{"formula": "intermetallic YGa3", "sg": "Pm-3m", "case": "-3% biaxial strain in (001), no Poisson relaxation", "xc": "r2SCAN", "lowest zone-centre optic mode frequency (negative when imaginary) [cm^-1]": 92.20}
{"formula": "BaAg2ZnSb (barium silver zinc antimonide)", "sg": "Imm2", "xc": "PET-MAD-S 1.6 (machine-learned potential)", "lowest zone-centre optic mode frequency (negative when imaginary) [cm^-1]": 42.90}